[DFT (PBEsol)] LiScTaCoCu2Al3 (Pm), +1.6% biaxial strain in the (001) plane, other dimensions held: density of states within about 0.2 eV of the Fermi level = 0.725 states/eV per atom, energy relative to the unstrained cell = 5.408 meV/atom, mean in-plane stress, positive in tension = 3.425 GPa
[DFT (PBEsol)] Lu₂ZrTaN₄ (P2/m, no. 10): volume = 11.9 Å³/atom